Relaxed structures from a DFT study of the gas-phase protolysis MoOCl4 + CH3CH2OH → MoO(CH3CH2O)Cl3 + HCl

They can include metastable forms and fragments. Learned potentials proposed many of the starting structures.

A free molecule (2 C, 3 Cl, 5 H, 1 Mo and 2 O atoms, singlet), relaxed in ωB97X-D3(BJ):
13
pbc="F F F"
Mo -1.063 0.532 1.34
C 1.363 -0.286 -0.944
H 1.937 -0.777 -0.145
H 1.295 0.792 -0.723
H 1.912 -0.398 -1.891
C -0.018 -0.899 -1.084
H -0.61 -0.387 -1.864
H 0.023 -1.973 -1.318
O -0.785 -0.777 0.113
Cl -1.697 1.817 -0.48
Cl 0.647 -0.291 2.627
Cl -0.561 2.561 2.276
O -2.442 0.087 2.095

The reactants' complex (2 C, 4 Cl, 6 H, 1 Mo and 2 O atoms, singlet), relaxed in ωB97X-D3(BJ):
15
pbc="F F F"
Mo -1.535 -1.089 1.357
Cl -0.956 0.823 2.456
Cl 0.52 -1.965 1.883
Cl -1.663 -2.665 -0.328
Cl -3.206 0.047 0.298
O -2.416 -1.839 2.505
C 1.403 1.404 -1.431
H 2.446 1.747 -1.357
H 0.74 2.279 -1.358
H 1.27 0.946 -2.424
C 1.107 0.413 -0.322
H 1.765 -0.47 -0.371
H 1.227 0.869 0.669
O -0.268 -0.02 -0.372
H -0.435 -0.481 -1.204
